At the r2SCAN+rVV10 level, the band of the La-F stretch of F bonded to three La (mixed with the symmetric La-F stretch of F bonded to two La; antisymmetric La-F stretch of F bonded to three La; one mode per cell) on fluorinated hexagonal La2O3(0001), with 15.0 F per nm² (1.2 nm² cell) (remark: one of several forms of this termination; less sure, as it couples to atoms that were held) shows a share of the named motion in the band of 30 %. At the r2SCAN+rVV10 level, the band of the La-O stretch of O bonded to Hf and La (mixed with the skeletal bend at Hf bonded to three N and O; 2 modes per cell) at the reacting site after the step La-O-H* + Hf(NMe2)4 → La-O-Hf(NMe2)3* + HNMe2 (earlier: LaCp3 binds at O-H and loses Cp as CpH, then H2O replaces the grafted group's Cp with OH, releasing CpH (twice)) on α-cristobalite SiO2(101) with 4.9 single silanols per nm² (1.6 nm² cell) (remark: other bonds also changed, which the equation doesn't show; the product may have lower forms; less sure, as it couples to atoms that were held) shows a share of the named motion in the band of 41 %. At the r2SCAN+rVV10 level, the band of the bend of OH bonded to two Al (mixed with the bend of OH bonded to two Al and Ru; the lower in wavenumber of 2 such; one mode per cell) at the reacting site after the step O-H* + Ru(EtCp)2 → O-Ru(EtCp)* + EtCpH on (0001)-oriented α-Al2O3 with a hydroxylated surface (15.3 bridging OH sites/nm²) (1.4 nm² cell) (remark: the product may have lower forms; less sure, as it couples to atoms that were held) shows a share of the named motion in the band of 40 %. According to r2SCAN+rVV10, the band of the antisymmetric Al-N stretch of NH bonded to three Al (2 modes per cell) at the reacting site after the step N-H* + N-Hf(NH2)3* → (N)2Hf(NH2)2* + NH3 (earlier: HfCl4 binds at N-H and loses Cl as HCl, then NH3 replaces the grafted group's Cl with NH2, releasing HCl (three times)) on AlN(10-10) with NH2 and H coadsorbed one per site on all first-layer Al and N atoms respectively (0.9 nm² cell) (remark: the product may have lower forms; less sure, as it couples to atoms that were held) has a share of the named motion in the band of 72 %. At the r2SCAN+rVV10 level, the band of the antisymmetric stretch of H bonded to Mo and Si (mixed with the symmetric stretch of H bonded to Mo and Si; one mode per cell) at the reacting site before the step SiH2* → SiH* + H* (earlier: SiH4 dissociates at its bond to H, then the fragment gives H to the face) on bare Mo(110) (1.1 nm² cell) shows a share of the named motion in the band of 61 %. At the r2SCAN+rVV10 level, the band of the Si-Si stretch of SiH2 bonded to C and Si (mixed with the motion of the slab's own bonds; one mode per cell) at the reacting site after the step SiH3CH3(g) → SiH2CH3* + H* (at an adatom and the nearest rest atom (bare Si and bare Si)) on clean silicon (111)-2×2 with adatoms (1.5 nm² cell) (remark: the product may have lower forms) shows a share of the named motion in the band of 79 %. According to r2SCAN+rVV10, the band of the skeletal bend at C bonded to O, two Ru and W (mixed with the W-C stretch of C bonded to O and W; the 2nd highest in wavenumber of 3 such; one mode per cell) at the reacting site after the step W(CO)6 → W(CO)5* + CO* on clean Ru(0001) surface (1.0 nm² cell) (remark: the product may have lower forms) has a share of the named motion in the band of 29 %. At the r2SCAN+rVV10 level, the band of the rock of CH3 bonded to N (the highest in wavenumber of 4 such; one mode per cell) at the reacting site after the step SiMe3(NMe2) → SiMe3* + NMe2* on clean Cu(100) surface (1.0 nm² cell) (remark: the product may have lower forms) shows a share of the named motion in the band of 77 %. According to r2SCAN+rVV10, the band of the skeletal bend at CH bonded to two C and Rh (mixed with the skeletal bend at Rh bonded to two C and 9 Rh; bend of CH bonded to two C and Rh; the highest in wavenumber of 3 such; one mode per cell) at the reacting site after the step RuCp2 → Ru(C5H5)* + C5H5* on clean Rh(111) surface (1.0 nm² cell) (remark: the product may have lower forms) has a share of the named motion in the band of 56 %. At the r2SCAN+rVV10 level, the band of the antisymmetric Si-N stretch of NH bonded to two Si (one mode per cell) at the reacting site after the step Mo(CO)6 → Mo(CO)5* + CO on β-Si3N4(0001) with 6.0 NH2 and 6.0 NH per nm² (1.5 nm² cell) (remark: the product may have lower forms; less sure, as it couples to atoms that were held) shows a share of the named motion in the band of 69 %. According to r2SCAN+rVV10, the band of the skeletal bend at Si bonded to three C and O (mixed with the antisymmetric Ga-O stretch of O bonded to two Ga and Si; skeletal bend at N bonded to two C and two Ga; one mode per cell) at the reacting site after the step SiMe3(NMe2) → SiMe3* + NMe2* on bare β-Ga2O3(010) (1.4 nm² cell) (remark: the product may have lower forms) has a share of the named motion in the band of 23 %. At the r2SCAN+rVV10 level, the band of the antisymmetric W-F stretch of F bonded to W (the higher in wavenumber of 2 such; 2 modes per cell) at the reacting site after the step O-WF5* + H2O → O-WF4(OH)* + HF (earlier: WF6 binds at O-H and loses F as HF) on amorphous InGaZnO4 surface with 6.9 OH groups per nm² (1.2 nm² cell) (remark: one small patch, and a learned potential made the glass; the product may have lower forms; less sure, as it couples to atoms that were held) shows a share of the named motion in the band of 76 %. At the r2SCAN+rVV10 level, the band of the Sn-O stretch of O bonded to Hf and two Sn (mixed with the skeletal bend at Hf bonded to three Cl and three O; skeletal bend at Sn bonded to six O; one mode per cell) at the reacting site after the step HfCl4 → HfCl3* + Cl* on adsorbate-free rutile SnO2(110) (1.3 nm² cell) (remark: the product may have lower forms; less sure, as it couples to atoms that were held) shows a share of the named motion in the band of 43 %. At the r2SCAN+rVV10 level, the band of the umbrella of CH3 bonded to N (mixed with the antisymmetric deformation of CH3 bonded to Si and W; 2 modes per cell) at the reacting site after the step SiMe3(NMe2) → SiMe3* + NMe2* on clean W(110) surface (1.1 nm² cell) (remark: the product may have lower forms) shows a share of the named motion in the band of 70 %.